Within WC, the neutral hydrogen interstitial (H_i) in Mg5NiO6 (space group C2/m) (36 atoms/cell) is found to have a net spin moment of the cell of 5 μB and a largest spin moment on one atom of 1.519 μB.
Manganese substituting for tin (Mn_Sn) in Sn6SiO8 (space group F-43m) (Mn doping level: 16.7%) was studied in mTASK, where its net spin moment of the cell equals 5 μB and its largest spin moment on one atom equals 4.622 μB.
The neutral fluorine vacancy (V_F) in KNaTiF6 (space group P312) (27 atoms/cell) was studied in PBEsol+U, where its net spin moment of the cell equals 1 μB and its largest spin moment on one atom equals 0.935 μB.
Bi substituting for S in SrLa2S2F4 (space group I4/mmm) (1 in 8) was studied in PBEsol, where its net spin moment of the cell equals 1 μB and its largest spin moment on one atom equals 0.365 μB.
Molybdenum substituting for niobium (Mo_Nb) in Ba2LaNbO6 (space group R-3) (1/4 substitution) was studied in r2SCAN, where its net spin moment of the cell equals 0.999 μB and its largest spin moment on one atom equals 0.771 μB.
The neutral phosphorus vacancy (V_P) (4-fold site) in SrP4 (space group P2_1/c) (30 atoms/cell) was studied in r2SCAN, where its net spin moment of the cell equals 1 μB and its largest spin moment on one atom equals 0.236 μB.
Within HSE06, Mn substituting for In in rock-salt InAs (space group Fm-3m) (1 in 16) (remark: doubtful) is found to have a net spin moment of the cell of 2.268 μB.
Within PBEsol, arsenic substituting for aluminum (As_Al) in RuAl2 (space group I4/mmm) (1/18 substitution) (remark: doubtful: the moment doesn't fit the electron count, so bands are partly filled on this k-mesh) is found to have a net spin moment of the cell of 0.814 μB and a largest spin moment on one atom of 0.098 μB.
Within PBEsol, neutral silicon on the nitrogen site (Si_N) (next to 2 Si) in SnGeSi4N8 (space group I-4) (28 atoms/cell) is found to have a net spin moment of the cell of 0.969 μB and a largest spin moment on one atom of 0.165 μB.
Selenium substituting for bromine (Se_Br) in a sheet of LaBrI2 (1/8 substitution) was studied in PBEsol+D3(BJ), where its net spin moment of the cell equals 1 μB and its largest spin moment on one atom equals 0.703 μB.
Within r2SCAN, germanium substituting for gallium (Ge_Ga) in Co7Ga (space group Fm-3m) (1/4 substitution) (remark: doubtful) is found to have a net spin moment of the cell of 47.19 μB.
Within PBEsol, the neutral oxygen vacancy (V_O) in MnPd2O6 (space group P-31m) (27 atoms/cell) is found to have a net spin moment of the cell of 9 μB and a largest spin moment on one atom of 2.918 μB.
Within optB88-vdW, a neutral Sr vacancy in Sr2CoCuP2 (space group P-6m2) (24-atom cell) (remark: doubtful) is found to have a net spin moment of the cell of 5.572 μB.
Within r2SCAN, the neutral chlorine vacancy (V_Cl) in a sheet of CaPb2O2Cl2 (35 atoms/cell) is found to have a net spin moment of the cell of 1 μB and a largest spin moment on one atom of 0.090 μB.
V substituting for Mg in wolframite-type MgWO4 (space group P2/c) (1 in 4) was studied in PBEsol, where its net spin moment of the cell equals 3 μB and its largest spin moment on one atom equals 2.089 μB.
Within SOGGA, Zn substituting for Mo in scheelite-type SrMoO4 (space group I41/a) (1 in 8) is found to have a net spin moment of the cell of 4 μB and a largest spin moment on one atom of 0.690 μB.
Within PBEsol, Hg substituting for Ga (site 3 of 4) in Ga4Al3N5P2 (space group Cm) (1 in 8) (remark: doubtful) is found to have a net spin moment of the cell of 0.375 μB and a largest spin moment on one atom of 0.056 μB.
A neutral Mn vacancy (site 2 of 2) in Na2MnSiSe4 (space group P-4) (32-atom cell) was studied in r2SCAN+rVV10, where its net spin moment of the cell equals 5 μB and its largest spin moment on one atom equals 4.472 μB.
Within LAK, a neutral Bi-on-Te antisite (3-fold site) in a sheet of Bi2Sb2Se3Te3 (20-atom cell) is found to have a net spin moment of the cell of 1 μB and a largest spin moment on one atom of 0.322 μB.
Within PBEsol, a substitutional Zn impurity at the B site (site 1 of 2) in cadmium pyroborate (Cd2B2O5) (space group #2) (sublattice concentration 1/8) is found to have a net spin moment of the cell of 1 μB and a largest spin moment on one atom of 0.154 μB.
Cr substituting for Al in Pt3Al (space group I4/mcm) (1 in 8) was studied in HSE06 (remark: doubtful), where its net spin moment of the cell equals 3.285 μB.
Vanadium substituting for magnesium in B8 MgTe (1/36 substitution) was studied in DD-r2SCANH, where its net spin moment of the cell equals 3 μB and its largest spin moment on one atom equals 2.652 μB.
Gadolinium substituting for barium (Gd_Ba) in perovskite BaSnO3 (Gd doping level: 7.14%) was studied in r2SCAN (remark: doubtful), where its net spin moment of the cell equals 7 μB and its largest spin moment on one atom equals 6.967 μB.
The neutral cadmium vacancy (V_Cd) (site 4 of 5) in Cd5ZnS3Se3 (space group Cm) (24 atoms/cell) was studied in vdW-DF2 (remark: doubtful: the moment doesn't fit the electron count, so bands are partly filled on this k-mesh), where its net spin moment of the cell equals 1.266 μB and its largest spin moment on one atom equals 0.155 μB.